Simulation summary

Formula & Space group & System & Method & Remark & Substitution energy [eV] \\
\hline
Ag1 Au7 & Fm$\bar{3}$m, no. 225 & Pd atom occupying an Au lattice site ($\mathrm{Pd_{Au}}$) (next to 2 Ag and 10 Au), sublattice concentration 1/28 & PET-MAD-S 1.6 (machine-learned potential) & - & -0.32 \\
C3 Ge1 Si4 & P$\bar{4}$3m, no. 215 & P atom occupying a Ge lattice site ($\mathrm{P_{Ge}}$), sublattice concentration 1/4 & PET-OMat-S (machine-learned potential) & - & -2.02 \\
211 MAX phase vanadium aluminium carbide & - & P atom occupying a C lattice site ($\mathrm{P_{C}}$), sublattice concentration 1/8 & r2SCAN+D3(BJ)-ATM & doubtful & 2.17 \\
C3 Ta2 Zr1 & P$\bar{3}$m1, no. 164 & N atom occupying a C lattice site ($\mathrm{N_{C}}$) (site 2 of 4), sublattice concentration 1/18 & PBEsol & - & -1.65 \\
W3MoO12 & P4 & V substituting for W (site 1 of 3), 1 in 6 & PBEsol & - & 1.91 \\
Hf1 S4 Sn1 & P2/m, no. 10 & Sc atom occupying a Hf lattice site ($\mathrm{Sc_{Hf}}$), (100) biaxial strain ε = +1.5% ({0001} in hexagonal indices), substitution fraction 1/4 & PET-MAD-S 1.6+D3(BJ) (machine-learned potential) & - & 0.60 \\
Ga1 Sn1 & I$\bar{4}$m2, no. 119 & Bi atom occupying a Sn lattice site ($\mathrm{Bi_{Sn}}$), sublattice concentration 1/16 & r2SCAN & doubtful: it includes the strain energy of another functional's geometry & -0.11 \\
Cu6 Ni1 Pt1 & P4/mmm, no. 123 & Ga atom occupying a Ni lattice site ($\mathrm{Ga_{Ni}}$), sublattice concentration 1/4 & PBEsol & doubtful: it includes the strain energy of another functional's geometry & -0.87 \\